Calculated properties

SiGeN2O in Cc, no. 9, +2% uniaxial strain along [100], other dimensions held
functional: HSE06@PBE
calculated band-gap energy: 4.94 eV

magnesium iron oxide MgFe5O8 in Imm2, no. 44
functional: r²SCAN
maximum spin magnetic moment on a single atom: 4.070 μB

W4Se7Te in Pm, no. 6, +1.6% biaxial strain in the (001) plane, other dimensions held
functional: GFN1-xTB (tight binding)
energy relative to the unstrained structure: 5.718 meV per atom
average in-plane stress (tensile positive): 2.928 GPa

bismuth ruthenium titanium oxide Bi2RuTiO6 in R-3, no. 148
functional: MACE-MPA-0 (machine-learned potential)
formation energy per atom: -1.70 eV/atom

Cd8S5Se3 in P3m1, no. 156
functional: PBEsol
average volume per atom: 26.1 Å^3/atom

rock salt silver fluoride
functional: optB88-vdW
electronic density of states near the Fermi level (within about 0.2 eV): 0.614 states/eV per atom
average v_F: 1.614 10⁵ m/s

zinc-blende GaAs in F-43m
functional: PBEsol
VRH shear modulus G: 41.69 GPa
polycrystalline Young's modulus (Hill): 104.5 GPa
energy relative to wurtzite: -11.62 meV per atom
ν_VRH: 0.254
calculated Vickers hardness (empirical relation): 6.295 GPa
expt.: shear modulus = 47 GPa (polycrystal, 298 K), Young's modulus = 118 GPa, Poisson's ratio = 0.24, microindentation hardness = 721 kgf/mm², or 7.07 GPa (zinc blende, 20 g load, PMT-3 microhardness tester)

Ga6AsSb5 in Pm
functional: PBEsol
⟨d⟩ from the Ga site to its 4 NNs: 2.617 Å

MgLaLuO4 in I4mm
functional: SCAN
average volume per atom: 12.4 Å^3/atom

In3AlN4 in Pm, -1% uniaxial strain along [100]
functional: r²SCAN
m_e*: 0.11 m_e

hexagonal boron nitride, -2.4% uniaxial strain along [1-100], other dimensions held
functional: SCAN
remark: doubtful
hole conductivity effective mass (directional harmonic mean): 1.003 m_e

TiTa2W2Cr intermetallic in C2/m, no. 12, +2.4% uniaxial strain along [100]
functional: PBEsol
distance from Ti to its farthest first-shell neighbor: 2.592 Å
mean ε_trans: -0.728 %